Calculated properties

Q: What does r²SCAN+rVV10 give for BeGa$_{2}$Te$_{4}$ in I-4, no. 82?
A: The bulk modulus B$_{0}$ is 41 GPa.

Task: estimate the GGA-PBEsol result for CsRb$_{3}$InHf$_{2}$ZrSbO$_{12}$ in P3m1, no. 156.
Answer: bulk modulus B$_{0}$ 143 GPa

Q: What does r²SCAN give for the (001) surface of Sc$_{2}$TaN$_{2}$ in P4/nmm, no. 129?
A: The WF is 2.61 eV.

Task: estimate the r²SCAN result for Mg2InN in P63/mmc.
Answer: lowest antisite pair formation energy 1.29 eV

Q: What does r²SCAN give for Ti35N36 in P2/m?
A: The shear modulus G is 199 GPa and the elastic modulus is 485 GPa.

Task: estimate the r²SCAN+rVV10 result for the (101) surface of CsRbCd2BrCl5 in Pmc21.
Answer: γ$_{surf}$ 0.37 J/m2

Q: What does HSE give for In$_{2}$AlP$_{3}$ in Imm2, no. 44?
A: The net spin moment is 0.00 μ_B/atom.

Task: estimate the HSE result for CsHf$_{4}$O$_{7}$N in P4$_{2}$/m, no. 84.
Answer: calculated E$_{g}$^dir 4.94 eV